First-principles data

the F-doped Σ5 (210)[001] symmetric tilt grain boundary in bcc Mo (substitutional at Mo site, 1.13 solute atoms/nm²) was studied in r2SCAN, where its smallest distance between an fluorine atom and any molybdenum atom equals 2.22 Å, its Q_Bader of solute F equals -0.82 e and its segregation-induced normal expansion of the grain boundary, relative to the undecorated boundary equals -0.06 Å.
the gas-phase dissociation Sc(SH)3 → Sc(SH)2 + SH was studied in B2GP-PLYP-D3(BJ)//ωB97X-D3(BJ) (remark: not checked against measurements), where its bond dissociation energy D_0 equals 4.02 eV.
Within r2SCAN, an O vacancy in amorphous InGaZnO4 of low density (5.53 g/cm³) (168-atom sample no. 2) (remark: a learned potential made the glass; not checked against measurements) is found to have a mean ΔE over all O sites (local relaxation only, reference: most stable form found), charge +2 of 1.63 eV and a σE over all O sites (q = +2, each only locally relaxed) of 0.68 eV.
Within LAK on r2SCAN geometries, an O atom (bonded to 3 In and 1 Ga at 2.07 to 2.21 Å) in amorphous mixed oxide of indium, gallium and zinc in the atomic proportions 2:1:1 (sample 4, generated by quenching, no defect introduced) (remark: such values missed their lab check; a learned potential made the glass) is found to have a ¹⁷O QCC (C_Q) of 2.71 MHz.
the reaction [Zn(H₂O)₆]²⁺ + C₃H₁₀N₂ ⇌ [Zn(C₃H₁₀N₂)(H₂O)₄]²⁺ + 2 H₂O in aqueous solution (ligand, in any protonation state: 1,3-diaminopropane) was studied in PBE0-D3(BJ)/SMD//B3LYP-D4 with 12 explicit outer waters (remark: the same calculation in ωB97M-V/SMD missed its lab check; the method's mean absolute error on like measurements is 2.2 log units), where its log10 of the association constant at 25 °C equals 9.5.
Within r2SCAN+rVV10, the reaction BuSH → SBu* + H* (by S-H scission; BuSH = butanethiol) on bare (0001) face of ruthenium (simulation cell cross-section 1.01 nm²) is found to have a Bader charge of the reacting S atom at the transition state of -0.13 e and a Bader charge of the reacting H atom at the transition state of -0.02 e.
Within CCSD(T)//ωB97X-D3(BJ), gaseous TaO2 (name: tantalum dioxide) (remark: not checked against measurements) is found to have an IE_v of 8.55 eV, an ionization energy (adiabatic) of 8.55 eV, a VEA of 2.34 eV, an AEA of 2.41 eV and a VDE (anion) of 2.43 eV.
lead atom replacing selenium in a free-standing 2H-WSe₂ monolayer was studied in HSE06 (remark: such values missed their lab check), where its (-2/-1) charge transition level above the VBM equals 2.34 eV, its (-2/-1) charge transition level below the CBM equals -0.27 eV and its CTL (-1/-2) w.r.t. vacuum equals -3.13 eV.
Within ωB97X-D3(BJ), the gas-phase reaction MoOF4 + Si(NH2)3 → MoF4 + Si(O)(NH2)3 (second reactant: a molecular model of a K centre, which is a threefold Si with an unpaired electron; surface modeled: silicon nitride) is found to have a Hirshfeld charge of Mo in the first product of 1.01 e, a length of the new silicon–oxygen bond in the second reaction product of 1.67 Å, a Si-O Mayer BO (bond formed, product 2) of 1.16 and a Hirshfeld charge of the silicon atom in the second product of 0.47 e.
the reaction SiOH* → OH* + Si* on Mo/Si-terminated tetragonal MoSi2(110) was studied in harmonic transition-state theory on optB88-vdW//rev-vdW-DF2 (remark: the same calculation in rev-vdW-DF2 missed its lab check on barriers; the barrier may be too low, as DFT didn't follow the whole path), where its decadic logarithm of the forward rate coefficient in s⁻¹ at 200 °C equals 5.2, its decadic logarithm of the forward rate coefficient in s⁻¹ at 300 °C equals 6.5, its decadic logarithm of the forward rate coefficient in s⁻¹ at 400 °C equals 7.4 and its log10 of the reverse rate constant in s⁻¹ at 300 °C, per site at unit coverages equals 7.1.
Within ωB97X-D3(BJ), gaseous Si(SiMe3)F2⁻ (singlet, anion of: difluoro(trimethylsilyl)silicon) is found to have a ZPVE of 3.150 eV.
Substitutional Sb on the Si site in beta-silicon nitride (charge-state-specific ground-state geometry) was studied in HSE06 (remark: not checked against measurements), where its algebraically smallest eigenvalue of Pij, the elastic dipole tensor, in the +1 charge state with EF at the valence-band edge (positive if the crystal expands) equals 14.3 eV, its middle principal elastic dipole moment at charge +1, Fermi level at VBM (sign convention: positive expands the crystal) equals 16.0 eV and its P1 in the +1 charge state for EF = Ev (elastic dipole principal values ordered P1 ≥ P2 ≥ P3, positive for dilatation of the crystal) equals 16.1 eV.
Within HSE06, a pair made of substitutional C on the O site and the Cu interstitial in quartz (silicon dioxide) (space group P3₂21) (charge 0, spin 1/2, about C1 symmetry, nucleus: Cu with 1 C at 1.82 Å and 1 O at 1.94 Å, part of the defect, 1.82 Å from the atom with the most spin) is found to have a local spin population from Voronoi analysis of 0.125 electrons, an atomic s spin population ρs (PAW sphere) of -0.004 electrons, a Np↑ − Np↓ in the atom's PAW sphere of 0.005 electrons and a d-orbital spin population in the atom's PAW sphere of 0.117 electrons.
Within rev-vdW-DF2, solid Al(C2H7N)H3 (C2H7N has SMILES CNC) (molecular crystal, space group P21/c, 4 formula units per primitive cell) (remark: this method missed its lab check on differences between like compounds) is found to have a zero-point energy change on sublimation of -5.7 kJ/mol.
Within LDA, rock-salt MgO with 1 Be for Mg in 16 formula units ((001) film at 0% biaxial strain, space group R3m, pseudocubic axes a ≤ b, single domain at 0 K and fixed strain) (remark: not checked against measurements; r2SCAN+rVV10 misses the rise in permittivity seen in real (Be,Mg)O films) is found to have a large-signal εr (E ⊥ film plane, ±1 MV/cm) of 9.95, a P_ind normal to the film (E = 1 MV/cm, stiffer sense) of 0.79 μC/cm² and an out-of-plane energy storage density at 1 MV/cm (stiffer polarity) of 0.40 J/cm³.
Within DD-PBE0 on HSE06 geometries, the Y interstitial in Si (silicon) (charge 0, spin 3/2, about Td symmetry, nucleus: Si with 4 Si at 2.33 to 2.50 Å and 1 Y at 2.84 Å, 2.84 Å from the atom with the most spin, mean of 6 alike) (remark: the ground state is unsure; probably depends on the cell's size; the isotropic part lacks core polarization) is found to have a ²⁹Si Fermi contact term of 0.86 MHz and a silicon-29 dipolar hyperfine coupling constant (A∥ − A_iso)/2 of -2.55 MHz.